Simulation summary

* trigonal ZrHf2CN2 (P-3m1, no. 164), +3% uniaxial strain along [0001]: PBE density of states within about 0.2 eV of the Fermi level 0.262 states/eV per atom
* δ-WN (P-6m2, no. 187): r²SCAN density of states within about 0.2 eV of the Fermi level 0.489 states/eV per atom, mean Fermi velocity 7.403 10⁵ m/s
* CaTi2Pb2 (P4/nmm), at 2 GPa: PBEsol density of states within about 0.2 eV of the Fermi level 1.653 states/eV per atom
* In4Se3S (Pm-3m), -1.5% uniaxial strain along [111]: r²SCAN density of states within about 0.2 eV of the Fermi level 0.474 states/eV per atom, energy relative to the unstrained cell 0.485 meV/atom, uniaxial stress, positive in tension -0.505 GPa
* BiHfCl, freestanding sheet: PW91 density of states within about 0.2 eV of the Fermi level 0.596 states/eV per atom
* zinc-blende SnGe: PBE+SOC (remark: doubtful) density of states within about 0.2 eV of the Fermi level 0.062 states/eV per atom
* tetragonal NiCoIrSi6 (I4mm, no. 107), at 6 GPa: revTPSS density of states within about 0.2 eV of the Fermi level 0.282 states/eV per atom
* Ni2Ge (P63/mmc): SCAN density of states within about 0.2 eV of the Fermi level 0.592 states/eV per atom
* orthorhombic Cr2WTaP4 (Amm2, no. 38), at 9 GPa: PBEsol density of states within about 0.2 eV of the Fermi level 0.440 states/eV per atom
* tetragonal Ru2NbTi (P4/mmm, no. 123): LDA density of states within about 0.2 eV of the Fermi level 0.809 states/eV per atom, mean Fermi velocity 3.360 10⁵ m/s
* rhombohedral PtLiF6 (R-3, no. 148): r²SCAN density of states within about 0.2 eV of the Fermi level 0.937 states/eV per atom
* FeZnTe2 (R3m): r2SCAN+rVV10 (remark: not the ground state) density of states within about 0.2 eV of the Fermi level 0.441 states/eV per atom, mean Fermi velocity 3.258 10⁵ m/s, spin polarisation near the Fermi level -63.80 %, largest spin moment on one atom 3.346 μB
* tetragonal RuNb3CN2 (I4mm, no. 107): PBEsol density of states within about 0.2 eV of the Fermi level 0.573 states/eV per atom
* orthorhombic Sb2B3As5 (Fmm2, no. 42), at 0.5 GPa: rev-vdW-DF2 density of states within about 0.2 eV of the Fermi level 0.423 states/eV per atom
* monoclinic SiC (Cm, no. 8): PBE+D3 density of states within about 0.2 eV of the Fermi level 0.190 states/eV per atom
* orthorhombic HfTiSi2 (Pmmm, no. 47): rSCAN density of states within about 0.2 eV of the Fermi level 0.451 states/eV per atom, mean Fermi velocity 4.818 10⁵ m/s